DFT results

## bare Ru(0001) surface, reaction Hf(NMe2)4 → Hf(NMe2)3* + NMe2* (Hf(NMe2)4 = tetrakis(dimethylamido)hafnium) at a full inhibitor layer of phenol (bound by phenol → C6H5O* + ½ H2; 2.5 per nm²), less one molecule per cell,, supercell area 1.57 nm², p_gas = 10 Pa
transition-state theory on r²SCAN+rVV10 results
remark: not checked against measurements; the inhibitors move aside, over an unknown barrier; with estimated vibrations
log10 of the prefactor of the reaction from the adsorbed state in s⁻¹ at 250 °C: 8.6
log10 of the rate constant from the adsorbed state in s⁻¹ at 250 °C: 3.1

## OH-terminated amorphous HfO₂ (6.7 OH nm⁻²), reaction O-H* + acetone → O-(acetone·H)*, supercell area 1.19 nm², p_gas = 10 Pa
transition-state theory on r²SCAN+rVV10 results
remark: this method missed its lab check on sticking probabilities; a lower path may exist; one patch of a glass that a learned potential made; with estimated vibrations
log10 of the prefactor of the reaction from the adsorbed state in s⁻¹ at 250 °C: 11.2
log10 of the rate constant from the adsorbed state in s⁻¹ at 250 °C: 3.0